alpha-GaGeTe
functional: r²SCAN
magnetic moment: 0.00 μB/atom

CsCeSiSe$_{4}$ (P2$_{1}$2$_{1}$2$_{1}$)
functional: r²SCAN
shear modulus: 11 GPa
Young's modulus: 27 GPa

AgZn$_{2}$F$_{5}$ (Cmcm)
functional: r²SCAN
bulk modulus: 75 GPa

Nd$_{2}$NiO$_{4}$ (P4$_{2}$/ncm)
functional: r²SCAN
density: 7.47 g/cm³
energy above competing phases: 13 meV/atom

Hf$_{3}$SiO$_{8}$ (P$\bar{4}$3m)
functional: DD-r²SCANH with spin-orbit coupling
calculated band gap: 6.93 eV

Ag$_{2}$Se$_{3}$ (Fdd2), (171) slab
functional: r²SCAN+rVV10
remark: may be polar
surface energy: 0.40 J/m2

GaAlTe$_{3}$ (Cc)
functional: r²SCAN
volume: 32.3 Å³/atom

Pr$_{2}$Co$_{14}$Al$_{3}$ (R$\bar{3}$m)
functional: r²SCAN
remark: 4f moments left out
largest atomic moment: 1.84 μB
magnetisation: 0.98 T
size of the spin polarisation at Fermi level: 56 %
lead of parallel spins over the best other order: 63 meV per magnetic atom

ordered GeTe$_{0.75}$Se$_{0.25}$ (P2/c)
functional: HSE
calculated least direct gap: 0.67 eV

TlTeSe2 (P-1), (100) surface
functional: r²SCAN+rVV10
surface energy: 0.19 J/m2

ScV$_{2}$Al$_{4}$ (I4/mmm)
functional: r²SCAN, for the best-conducting or the mean polarisation
remark: above a zero of ε1 at 0.59 eV that is too damped to count
energy of the lowest plasmon for the best-conducting or the mean polarisation: 16.26 eV

ordered Sr$_{1.5}$Ca$_{1.5}$Ru$_{2}$O$_{7}$ (P1)
functional: r²SCAN
volume: 12.6 Å³/atom